Simulation summary

Formula	Symmetry	System	Method	Remark	Result	experiment
BeAlSiO3N	P6_3/m, #176	-	DFT-r2SCAN	-	mass per unit volume 3.00 g/cm3; energy above the convex hull of competing phases 55 meV atom⁻¹; crystal binding energy relative to isolated atoms 6.26 eV per atom	-
HgAlSi5As3	P1, #1	-	G0W0 from r2SCAN (with r2SCAN's spin-orbit coupling added)	-	calculated G0W0+SOC direct band gap 1.93 eV; calculated minimum direct gap minus fundamental gap from G0W0 with spin-orbit coupling 0.43 eV	-
ZnPt3O7	R-3, #148	element: Zn	DFT-r2SCAN	-	electric field gradient V_zz at the Zn site 2.30 10²¹ V/m²; EFG asymmetry parameter η at Zn 0.00; ⁶⁷Zn QCC 6.78 MHz; highest ⁶⁷Zn NQR frequency 2.03 MHz	-
Na8InGa17(N3)8N18	Pm	-	DFT-r2SCAN	-	magnetization M 0.00 μB/atom	-
(103)-oriented MgPdAs surface	I4/mmm, #139	-	DFT-r2SCAN	-	surface energy per unit area 0.26 J/m2	-
Ru3OsSi4	Im-3m	-	DFT-PBEsol	-	calculated electronic band gap 0.00 eV	-
Na2S3	Cmcm	-	DD-r2SCANH	-	DD-r²SCANH direct–fundamental gap difference E_g,dir − E_g 0.21 eV	-
Gd2RhIrB4	P21/m	-	r2SCAN+rVV10	-	V/N 12.6 Å3/atom	-
(302)-oriented RbAgCdTe2 surface	Pnma, #62	-	r2SCAN+rVV10	perhaps lowered by a distortion	surface energy per unit area 0.43 J/m2	-
Y3SbTe2	Immm	(105) surface	r2SCAN+rVV10	-	work function 3.04 eV	-
CaAl2Se4	Cccm, #66	-	r2SCAN+rVV10	-	V/N 24.9 Å3/atom	-
MgBeSiO4	R3, #146	-	DFT-r2SCAN	-	V/N 10.4 Å3/atom	-
β-VO(PO4)	-	temperature: 300	DFT-HSE06	-	κ_L along the highest-κ_L direction (BTE, HSE06, 300 K) 7.85 W m-1 K-1; directionally averaged lattice thermal conductivity κ_L of the isotopically pure crystal at 300 K from the HSE06 phonon BTE 4.18 W m-1 K-1; relative contribution of four-phonon processes to the scattering of heat-carrying modes at 300 K, from the Boltzmann transport equation with HSE06 18.0 %; Λ at κ_cum/κ_L = 0.5 (HSE06 phonon BTE, 300 K) 10.4 nm; lattice thermal conductivity along the a axis at 300 K from the Boltzmann transport equation with HSE06 2.07 W m-1 K-1; κ_lat along the b axis at 300 K from the phonon Boltzmann equation in HSE06 7.85 W m-1 K-1	-
Li2Ag4Te3	P3m1, #156	-	r2SCAN+D4	-	mass per unit volume 6.38 g/cm3; energy above the convex hull of competing phases 33 meV atom⁻¹	-
TiO2	Pbcn, #60	-	r2SCANh	-	formation energy from the elements -3.35 eV per atom	TiO2 (phase not stated): formation enthalpy -944.7 kJ/mol (298 K)
La3Ga5O12	Ia-3d, #230	-	r2SCANh, of the electrons alone, at long wavelengths	-	birefringence δ 0.000; refractive index n 1.954	-